When (Mg, Ge)-codoped w-GaN with Mg on 16.7% and Ge on 16.7% of cation sites (stress-free, single Ga32Mg8Ge8N48 special quasirandom structure, collective polarization reversal through the hexagonal-BN-like intermediate) is calculated with r2SCAN+rVV10 (remark: this method missed its lab check; real films switch at far lower fields), the intrinsic coercive field from the path's steepest slope (forward) is 40.2 MV/cm and the intrinsic coercive field from the path's steepest slope (backward) is 40.5 MV/cm.

When (Ca, Ti)-codoped w-AlN with Ca on 16.7% and Ti on 16.7% of cation sites ((0001)-oriented film at -3% epitaxial strain, biaxial, one Al32Ca8Ti8N48 special quasirandom structure, uniform switching through the hexagonal layered (h-BN-type) phase) is calculated with DFT (LDA) (remark: the same calculation in r2SCAN+rVV10 missed its lab check; real films switch at far lower fields), the intrinsic coercive field from the path's steepest slope (forward) is 57.2 MV/cm and the intrinsic coercive field from the path's steepest slope (backward) is 55.3 MV/cm.

When Pca2₁ ZrO2 with Mg on 3.12% and Mo on 3.12% of the cation sites (zero stress, single Zr30MgMoO64 SQS cell, homogeneous polarization switching with polar and spacer layers interchanged) is calculated with DFT (PBEsol) (remark: the same calculation in r2SCAN+rVV10 missed its lab check; another path to the same state is lower; real films switch at far lower fields), the intrinsic coercive field from the path's steepest slope (forward) is 12.7 MV/cm and the intrinsic coercive field from the path's steepest slope (backward) is 11.6 MV/cm.

When Pca2₁ ZrO2 with La on 6.25% and Mo on 3.12% of the cation sites (zero stress, one Zr29La2MoO64 SQS supercell, coherent switching path through the t-phase) is calculated with r2SCAN+rVV10 (remark: this method missed its lab check; real films switch at far lower fields), the intrinsic coercive field from the path's steepest slope (forward) is 7.0 MV/cm and the intrinsic coercive field from the path's steepest slope (backward) is 7.9 MV/cm.

When Ba-doped polar orthorhombic Hf0.25Zr0.75O2 (Pca2₁) with Ba on 3.12% of cation sites and charge-compensating vacancies on 1.56% of O sites (zero stress, one Zr24Hf7BaO63 SQS supercell, coherent switching, oxygen moving across the cation planes, Pbcm pathway) is calculated with DFT (r2SCAN) (remark: the same calculation in r2SCAN+rVV10 missed its lab check; real films switch at far lower fields), the intrinsic coercive field from the path's steepest slope (forward) is 15.6 MV/cm and the intrinsic coercive field from the path's steepest slope (backward) is 16.3 MV/cm.

We ran DFT (LDA) on Pca2₁ ZrO2 with Sr on 3.12% and Mo on 3.12% of the cation sites (zero stress, single Zr30SrMoO64 SQS cell, homogeneous polarization switching with polar and spacer layers interchanged) (remark: the same calculation in r2SCAN+rVV10 missed its lab check; real films switch at far lower fields) and found that its intrinsic coercive field from the path's steepest slope (forward) is 8.3 MV/cm and its intrinsic coercive field from the path's steepest slope (backward) is 8.0 MV/cm.

When In-doped polar orthorhombic ZrO2 (Pca2₁) with In on 6.25% of cation sites and charge-compensating vacancies on 1.56% of O sites ((111) thin film, in-plane biaxial strain +2%, one Zr30In2O63 quasirandom supercell, homogeneous ferroelectric switching with the path passing through the tetragonal polymorph) is calculated with DFT (r2SCAN) (remark: the same calculation in r2SCAN+rVV10 missed its lab check; probably an upper bound; real films switch at far lower fields), the intrinsic coercive field from the path's steepest slope (forward) is 5.4 MV/cm and the intrinsic coercive field from the path's steepest slope (backward) is 6.7 MV/cm.

When Pca2₁ ZrO2 with Ca on 3.12% and Nb on 6.25% of the cation sites (zero stress, one Zr29Nb2CaO64 SQS supercell, coherent switching, oxygen moving across the cation planes, Pbcm pathway) is calculated with DFT (LDA) (remark: the same calculation in r2SCAN+rVV10 missed its lab check; real films switch at far lower fields), the intrinsic coercive field from the path's steepest slope (forward) is 14.9 MV/cm and the intrinsic coercive field from the path's steepest slope (backward) is 15.0 MV/cm.